Computed values

When a Ru interstitial in 4H-silicon carbide (4H polytype, charge +1, spin 1/2, about Cs symmetry, nucleus: Si with 4 C at 1.88 Å, 3.76 Å from the atom with the most spin) is calculated with hybrid DFT (HSE06) (remark: the isotropic part lacks core polarization), the smallest-magnitude principal value of the ²⁹Si hyperfine tensor is -23.9 MHz, the ²⁹Si hyperfine parameter A$_2$ (principal values ordered by magnitude) is -24.4 MHz and the ²⁹Si principal hyperfine coupling constant of largest magnitude is -30.1 MHz.